DFT results

compound & symmetry & case & functional & largest shift of a host atom [Å] \\
\hline
HgGa$_{2}$S$_{2}$Se$_{2}$ & C2, no. 5 & neutral point defect Li$_{i}$, 35-site supercell & r2SCAN & 0.181 \\